{"compound": "Cl-covered Pt(111) at a coverage of 11.2 Cl atoms/nm², starting from the clean surface", "system": "0.80 nm^2 surface supercell", "method": "r2SCAN+rVV10", "remark": "a rebuilt layer, which a real surface needn't reach; from a provisional projection; r2SCAN+rVV10's magnetism here may be an artefact", "average back-bond ICOHP to Pt before surface modification (bonds that stay intact, surface Pt that receives 1 added Cl) [eV]": -1.08, "average back-bond ICOHP to Pt after surface modification (unbroken bonds, surface Pt with 1 added Cl) [eV]": -1.05}